{"formula": "cubic NbC (niobium carbide)", "sg": "No. 225", "xc": "r²SCAN", "Bader charge of Nb (on the site beside 6 C) [e]": 1.82, "Bader charge of C (on the site beside 6 Nb) [e]": -1.82}